1. MgAl$_{2}$SnO$_{6}$ in #164, at 6 GPa: rev-vdW-DF2 volume 10.6 Å³ per atom
2. ZnHgSSe in #156, -3% biaxial strain in the (10-10) plane: Stillinger-Weber (force field) volume 23.2 Å³ per atom
3. In4NPAs2 in P3m1, at 2 GPa: DFT (PBEsol) volume 23.4 Å³ per atom
4. SnGe$_{2}$O$_{4}$ in #26: DFT (PBEsol) volume 13.6 Å³ per atom
5. AgBi in #194: DFT (PBEsol) volume 24.8 Å³ per atom
6. BaMoPO6 in P-31c: PET-OMat-S (machine-learned potential) volume 14.2 Å³ per atom
7. Ga$_{6}$AsSb$_{5}$ in #25: PET-OMat-S (machine-learned potential) volume 28.9 Å³ per atom
8. Al$_{2}$B$_{6}$N$_{5}$P$_{3}$ in #156, +2% uniaxial strain along [1-100]: SevenNet-0 (machine-learned potential) volume 9.2 Å³ per atom